When an iron dopant on a scandium site in Sc₄Ba₃O₉ in R3̄m (site 6c at 0 0 0.28, in the growth that favours it most) is calculated with r2SCAN with HSE06 band edges (remark: further charges may be stable), the formation energy with Fermi level in mid gap is 0.56 eV.